Calculated properties

Crystal & Symmetry & Method & Lattice constant a [Å] & Lattice constant c [Å] & Density [g/cm³] & Mean distance to the nearest neighbour [Å] \\
\hline
tetragonal MnFeCo$_{3}$Ni$_{3}$ & P4mm, #99 & PBEsol & 3.487 & 6.977 & 9.073 & 2.450 \\